{"formula": "C6H4BrAsO2", "sg": "P1, triclinic", "case": "under 2 GPa pressure", "xc": "HSE06+BSE", "E_b (lowest direct exciton) [eV]": 1.205, "energy of the first bright exciton [eV]": 2.476}
{"formula": "Sc2VPO8", "sg": "I-4m2, tetragonal", "case": "under 1.5 GPa pressure", "xc": "HSE06+BSE", "E_b (lowest direct exciton) [eV]": 0.868, "energy of the first bright exciton [eV]": 3.970, "index of refraction at 589 nm (excitons included)": 2.134}